First-principles data

Q: What does r²SCAN+rVV10 give for the reaction Ga-O + NH3 → Ga-NH2 + H-O of one molecule with one Ga-O bond in InGaZnO₄ (amorphous) (encounter complex at a typical 1.84 Å bond, attacked Ga 4-fold coordinated by O, leaving O bound to 2 Ga and 1 Zn at 115° and 122° to the bond) (remark: a learned potential made the glass; other bonds change too)?
A: The net Bader charge of the gallium atom under attack is 1.90 e, the AIM charge on the departing oxygen atom is -1.30 e, the AIM charge on the nitrogen atom from the reactant molecule is -1.38 e and the Bader charge q(H) of the transferred atom is 0.48 e.